compound, symmetry, system, method, remark, ΔEf [eV]
tetragonal Al4CuNiCo2, "P4/mmm, #123", "H_i (q = 0) defect, pure-element reservoirs, 32-atom supercell", N12, doubtful: it includes the strain energy of another functional's geometry, 0.78
tetragonal NbTa2Sb, "P42/mmc, #131", "Nb_Ta (q = 0) defect, pure-element reservoirs, 32-atom supercell", r2SCAN, -, -0.28
In5Al3As8, Pm, "neutral Al vacancy (site 3 of 3), 32-atom cell, from the pure elements", r2SCAN, doubtful: it includes the strain energy of another functional's geometry, 4.21
Cs2ZrO3, Cmcm, "neutral O vacancy (3-fold site), 36-atom cell, from the pure elements", HSE06, doubtful: it includes the strain energy of another functional's geometry, 5.65
cubic Ti3Te, "Pm-3n, #223", "V_Te (q = 0) defect, supercell of 32 atoms, under titanium-rich conditions", MACE-MPA-0 (machine-learned potential), -, 2.53
Au8AgIn2, Immm, "neutral Ag interstitial, 33-atom cell, from the pure elements", r2SCAN+SOC, doubtful: it includes the strain energy of another functional's geometry, 0.14
triclinic Zr7C2N5, "P-1, #2", "V_Zr (q = 0) defect (next to 6 N), pure-element reservoirs, 28-atom supercell", PBEsol, -, 3.87
orthorhombic ZrSb, "Cmcm, #63", "V_Sb (q = 0) defect (9-fold site), supercell of 36 atoms, under antimony-rich conditions", r2SCAN, -, 2.92
trigonal ordered GaAs0.875Sb0.125, "P3m1, #156", "As_i (q = 0) defect, pure-element reservoirs, 48-atom supercell", SOGGA, doubtful: it includes the strain energy of another functional's geometry, 2.37
monoclinic Sc6SiAs2Se3, "C2/m, #12", "V_Se (q = 0) defect (site 1 of 2), pure-element reservoirs, 36-atom supercell", BEEF-vdW, doubtful: it includes the strain energy of another functional's geometry, 3.92
VSn3S8, R-3m, "neutral Sn-on-S antisite (next to 2 Sn and 1 V), 24-atom cell, from the pure elements", r2SCAN, doubtful: the reference from which the result counts may be unsound, -0.12
rhombohedral YLa3Ba4Te8, "R-3m, #166", "V_Ba (q = 0) defect (site 2 of 2), pure-element reservoirs, 32-atom supercell", HSE06, doubtful: it includes the strain energy of another functional's geometry, 1.77
Pt2GeSn, Pmmn, "neutral Pt-on-Sn antisite, 32-atom cell, from the pure elements", r2SCAN, -, 1.35
orthorhombic AlInSe3, "Cmc21, #36", "Se_Al (q = 0) defect, pure-element reservoirs, 30-atom supercell", HSE06+D3(BJ), doubtful: it includes the strain energy of another functional's geometry, 3.73
monoclinic Ge4Si9C, "Cm, #8", "V_Si (q = 0) defect (site 9 of 9), pure-element reservoirs, 28-atom supercell", PET-OMat-S (machine-learned potential), -, 2.87
monoclinic LuLi3Br6, "C2, #5", "V_Br (q = 0) defect (site 2 of 3), pure-element reservoirs, 30-atom supercell", HSE06, doubtful: it includes the strain energy of another functional's geometry, 4.16